Simulation summary

According to GGA-PBEsol, MgCd<sub>2</sub>ZnS<sub>4</sub> in R3m, no. 160 has an elastic constant C13 of 44.56 GPa, an elastic constant C33 of 109.2 GPa, an elastic constant C44 of 16.74 GPa, a Poisson's ratio (Hill average) of 0.358, a longitudinal speed of sound in a polycrystal of 4.710 km/s and a transverse speed of sound in a polycrystal of 2.217 km/s. At the GGA-PBEsol level, Ga<sub>2</sub>BP<sub>3</sub> in I-4m2, no. 119 shows an elastic constant C13 of 69.52 GPa, an elastic constant C33 of 190.9 GPa, an elastic constant C44 of 81.38 GPa, a Poisson's ratio (Hill average) of 0.233, a Vickers hardness (empirical estimate) of 10.30 GPa and a longitudinal speed of sound in a polycrystal of 7.026 km/s. According to SOGGA, ScGaAl<sub>2</sub>N<sub>4</sub> in R3m, no. 160 has an elastic constant C13 of 92.78 GPa, an elastic constant C33 of 377.9 GPa, an elastic constant C44 of 17.51 GPa and a Poisson's ratio (Hill average) of 0.367. According to LDA, PbLa<sub>2</sub>SnO<sub>6</sub> in R3, no. 146 has an elastic constant C13 of 77.32 GPa, an elastic constant C33 of 76.63 GPa, an elastic constant C44 of 42.78 GPa, a Poisson's ratio (Hill average) of 0.333, a longitudinal speed of sound in a polycrystal of 4.427 km/s and a transverse speed of sound in a polycrystal of 2.216 km/s. At the GGA-PBEsol level, Ti<sub>2</sub>YS in R3m, no. 160 shows an elastic constant C13 of 53.55 GPa, an elastic constant C33 of 131.7 GPa, an elastic constant C44 of 30.10 GPa, a Poisson's ratio (Hill average) of 0.331, a longitudinal speed of sound in a polycrystal of 5.121 km/s and a transverse speed of sound in a polycrystal of 2.576 km/s. According to GGA-PBEsol, Mg<sub>4</sub>ZnSe<sub>5</sub> in I-4m2, no. 119 has an elastic constant C13 of 44.27 GPa, an elastic constant C33 of 66.04 GPa, an elastic constant C44 of 23.53 GPa, a Poisson's ratio (Hill average) of 0.350, a longitudinal speed of sound in a polycrystal of 4.492 km/s and a transverse speed of sound in a polycrystal of 2.155 km/s. According to GGA-PBEsol, Lu<sub>2</sub>SiS in R-3m, no. 166 has an elastic constant C13 of 58.51 GPa, an elastic constant C33 of 142.7 GPa, an elastic constant C44 of 79.63 GPa, a Poisson's ratio (Hill average) of 0.274, a longitudinal speed of sound in a polycrystal of 4.075 km/s and a transverse speed of sound in a polycrystal of 2.272 km/s. According to LDA, La<sub>2</sub>SrSnO<sub>6</sub> in R-3, no. 148 has an elastic constant C13 of 45.41 GPa, an elastic constant C33 of 144.0 GPa, an elastic constant C44 of 38.78 GPa, a Poisson's ratio (Hill average) of 0.296, a longitudinal speed of sound in a polycrystal of 5.130 km/s and a transverse speed of sound in a polycrystal of 2.762 km/s. According to LDA, Al<sub>4</sub>AsP<sub>3</sub> in P3m1, no. 156 has an elastic constant C13 of 42.05 GPa, an elastic constant C33 of 174.1 GPa, an elastic constant C44 of 37.21 GPa, a Poisson's ratio (Hill average) of 0.271, a Vickers hardness (empirical estimate) of 6.937 GPa and a longitudinal speed of sound in a polycrystal of 7.243 km/s. At the GGA-PBEsol level, Lu<sub>2</sub>Sc<sub>2</sub>InN<sub>5</sub> in R3m, no. 160 shows an elastic constant C13 of 95.97 GPa, an elastic constant C33 of 380.5 GPa, an elastic constant C44 of 114.5 GPa, a Poisson's ratio (Hill average) of 0.226, a longitudinal speed of sound in a polycrystal of 6.574 km/s and a transverse speed of sound in a polycrystal of 3.910 km/s. At the r²SCAN level, ScYN2 in P4/nmm shows an elastic constant C13 of 92.75 GPa, an elastic constant C33 of 359.3 GPa, an elastic constant C44 of 144.6 GPa, a Poisson's ratio (Hill average) of 0.194, a longitudinal speed of sound in a polycrystal of 8.500 km/s and a transverse speed of sound in a polycrystal of 5.238 km/s. According to LDA, Cs<sub>2</sub>Sn<sub>2</sub>O<sub>3</sub> in R-3m, no. 166 has an elastic constant C13 of 5.82 GPa, an elastic constant C33 of 44.25 GPa, an elastic constant C44 of 11.67 GPa, a Poisson's ratio (Hill average) of 0.221, a longitudinal speed of sound in a polycrystal of 3.275 km/s and a transverse speed of sound in a polycrystal of 1.959 km/s. At the GGA-PBEsol level, AlScIn2N4 in R-3m shows an elastic constant C13 of 99.67 GPa, an elastic constant C33 of 407.8 GPa, an elastic constant C44 of 101.0 GPa, a Poisson's ratio (Hill average) of 0.259, a longitudinal speed of sound in a polycrystal of 7.359 km/s and a transverse speed of sound in a polycrystal of 4.196 km/s. According to GGA-PBEsol, Y<sub>2</sub>OH<sub>4</sub> in R-3m, no. 166 has an elastic constant C13 of 45.01 GPa, an elastic constant C33 of 198.6 GPa, an elastic constant C44 of 55.97 GPa, a Poisson's ratio (Hill average) of 0.248, a longitudinal speed of sound in a polycrystal of 6.359 km/s and a transverse speed of sound in a polycrystal of 3.682 km/s. According to GGA-PBEsol, AuPd<sub>2</sub>Sn in P3m1, no. 156 has an elastic constant C13 of 137.9 GPa, an elastic constant C33 of 205.5 GPa, an elastic constant C44 of 27.03 GPa, a Drude plasma energy (mean over directions) of 5.301 eV, a Drude plasma energy (in the basal plane) of 5.491 eV and a Drude plasma energy (along c) of 4.899 eV. According to GGA-PBEsol, PdAu<sub>2</sub>In in P4/mmm, no. 123 has an elastic constant C13 of 144.4 GPa, an elastic constant C33 of 182.5 GPa, an elastic constant C44 of 43.15 GPa, a Poisson's ratio (Hill average) of 0.407, a longitudinal speed of sound in a polycrystal of 3.624 km/s and a transverse speed of sound in a polycrystal of 1.435 km/s.